{"compound": "interstitial H in amorphous In-Ga oxide (In:Ga = 1:2)", "system": "charge -1, as a hydroxyl whose O is bonded to Ga at 2.00 Å, Ga at 2.14 Å, In at 2.32 Å, with the next O 1.59 Å from H", "method": "r2SCAN meta-GGA", "remark": "a learned potential made the glass; this method's wavenumbers just missed their lab check", "harmonic O-H stretch wavenumber [cm-1]": 3218, "O-H bond length [Å]": 0.987, "Bader charge of H [e]": 0.61}
{"compound": "amorphous In2O3 containing an H_i defect", "system": "q = +1, hydroxyl site: O coordinated by In (2.12 Å), In (2.19 Å), next O 1.83 Å away from H", "method": "r2SCAN meta-GGA", "remark": "a learned potential made the glass; this method's wavenumbers just missed their lab check", "harmonic O-H stretch wavenumber [cm-1]": 3264, "O-H bond length [Å]": 0.988, "Bader charge of H [e]": 0.60}
{"compound": "interstitial H in amorphous InGaZnO4 of low density (5.24 g/cm³)", "system": "charge -1, as a hydroxyl whose O is bonded to Zn at 1.96 Å, Zn at 2.01 Å, with the next O 2.33 Å from H", "method": "r2SCAN meta-GGA", "remark": "a learned potential made the glass; this method's wavenumbers just missed their lab check", "harmonic O-H stretch wavenumber [cm-1]": 3738, "O-H bond length [Å]": 0.967, "Bader charge of H [e]": 0.57}
{"compound": "H_i defect in amorphous In-Ga-Zn oxide, cation ratio In:Ga:Zn = 1:3:6", "system": "q = -1, hydroxyl site: O coordinated by In (2.06 Å), In (2.18 Å), next O 1.6 Å away from H", "method": "r2SCAN meta-GGA", "remark": "a learned potential made the glass; this method's wavenumbers just missed their lab check", "harmonic O-H stretch wavenumber [cm-1]": 2986, "O-H bond length [Å]": 1.000, "Bader charge of H [e]": 0.62}